Computed values

r²SCAN predicts that Nd2NiPtO6 [P2_1/c] (remark: 4f moments left out) has a largest local moment of 1.58 μB, a volume magnetization μ0M of 0.00 T and a magnetic energy difference ΔE = E_other − EFM (lowest-energy other order) of -2 meV per magnetic atom.
r²SCAN predicts that BaMnSbSe4 [P-1] has a largest local moment of 4.19 μB, a volume magnetization μ0M of 0.00 T and a magnetic energy difference ΔE = E_other − EFM (lowest-energy other order) of -20 meV per magnetic atom.